Formula, Symmetry, System, Functional, Remark, Result
RbVP2S7, "C2, no. 5", T = 600 K, r2SCAN+rVV10, -, phonon frequency below which 50% of the heat is carried 54 cm-1; phonon frequency below which 90% of the heat is carried 259 cm-1
Bi3Al5S12, "Ia-3d, no. 230", -, DFT-r2SCAN, -, distance to the convex hull 24 meV per atom; cohesive energy (E_coh) 3.93 eV per atom; volumetric mass density 4.47 g cm⁻³; spin-orbit-corrected formation energy per atom -0.857 eV per atom
Pb(OH)Br, Pnma, -, DFT-r2SCAN, -, vibrational frequency with the highest IR intensity 592 cm-1; infrared intensity IIR of the strongest IR-active phonon 370 km/mol; summed IR intensity ΣI_IR 1576 km/mol; highest polar LO phonon frequency 3739 cm-1
TlPt2S3, "P-3m1, no. 164", -, r2SCAN+SOC, "The undoped crystal's own electrons and holes change the coefficient by 10 μV/K or more up to 10¹⁹ per cm³ at 900 K, and the second set's often at heavier doping and lower temperature too. Those values hang on the gap, and on giving electrons and holes the same relaxation time. r2SCAN usually makes a gap too narrow. HSE06 gives these bands a gap of 1.51 eV", intrinsic carrier concentration at 600 K 9.5e+15 cm^-3; intrinsic carrier concentration at 900 K 6.5e+17 cm^-3